Q: What does PBEsol give for phi-AgIn$_{2}$ [No. 140] (biaxial ε$_{∥}$ = -1%, (001) plane)?
A: The product of resistivity and electron mean free path along the c direction is 9.954 10⁻¹⁶ Ω m² and the average in-plane stress (tensile positive) is -1.414 GPa.

Q: What does r2SCAN give for C15 TaV2 [Fd-3m] (+3% biaxial strain in the (001) plane)?
A: The product of resistivity and electron mean free path along the c direction is 10.14 10⁻¹⁶ Ω m², the strain energy per atom is 14.46 meV per atom and the average in-plane stress (tensile positive) is 5.826 GPa.

Q: What does PBEsol give for TiZr2N3 [I4/mmm]?
A: The product of resistivity and electron mean free path along the c direction is 10.31 10⁻¹⁶ Ω m².

Task: estimate the PBEsol result for rhombohedral TiZrVC$_{2}$ [No. 160] (at the lattice parameters of TiTaVC$_{2}$).
Answer: product of resistivity and electron mean free path along the c direction 17.23 10⁻¹⁶ Ω m²

Q: What does PBEsol give for HfScN2 [P4/mmm] (1 + 1 superlattice)?
A: The product of resistivity and electron mean free path along the c direction is 10.64 10⁻¹⁶ Ω m².

Task: estimate the PBEsol result for NbN [P-62m].
Answer: product of resistivity and electron mean free path along the c direction 31.82 10⁻¹⁶ Ω m²

Task: estimate the r2SCAN result for NiAs-type SnCu.
Answer: product of resistivity and electron mean free path along the c direction 8.794 10⁻¹⁶ Ω m²

Q: What does r2SCAN give for hcp Re [No. 194] (pressurized to 10 GPa)?
A: The product of resistivity and electron mean free path along the c direction is 4.491 10⁻¹⁶ Ω m².